Y2Ag2TeSe3 (space group Cm)
functional: r2SCAN + spin-orbit coupling
valence spin splitting: 0.00 meV
valence spin splitting coefficient α: 0.11 eV Å
conduction spin splitting: 0.00 meV
conduction spin splitting coefficient α: 0.06 eV Å